Simulation summary

GaGeSe (No. 166)
functional: HSE06
complexity factor of the holes in HSE06: 3.7
hole mass in HSE06, in the lightest direction: 0.19 mₑ
least vertical distance from the holes' band to the next, near its edge, in HSE06: 0.15 eV
assured complexity factor of the holes in HSE06: 3.7
assured density-of-states mass of the holes in HSE06: 0.68 mₑ

BeGa2S4 (beryllium gallium sulfide) (No. 82)
functional: HSE06
complexity factor of the holes in HSE06: 1.8
hole mass in HSE06, in the lightest direction: 0.82 mₑ
hole mass in HSE06, in the heaviest direction: 1.11 mₑ
least vertical distance from the holes' band to the next, near its edge, in HSE06: 0.04 eV
assured complexity factor of the holes in HSE06: 1.8
assured density-of-states mass of the holes in HSE06: 1.34 mₑ

TlCuHfSe3 (thallium copper hafnium selenide) (No. 63)
functional: HSE06
complexity factor of the holes in HSE06: 3.6
hole mass in HSE06, in the lightest direction: 0.22 mₑ
hole mass in HSE06, in the heaviest direction: 40.25 mₑ
least vertical distance from the holes' band to the next, near its edge, in HSE06: 0.24 eV
assured complexity factor of the holes in HSE06: 3.2
assured density-of-states mass of the holes in HSE06: 1.01 mₑ

AgCuHgSiSe4 (No. 82)
functional: HSE06
complexity factor of the holes in HSE06: 0.9
hole mass in HSE06, in the lightest direction: 0.84 mₑ
hole mass in HSE06, in the heaviest direction: 0.89 mₑ
least vertical distance from the holes' band to the next, near its edge, in HSE06: 0.03 eV
assured complexity factor of the holes in HSE06: 0.9
assured density-of-states mass of the holes in HSE06: 0.83 mₑ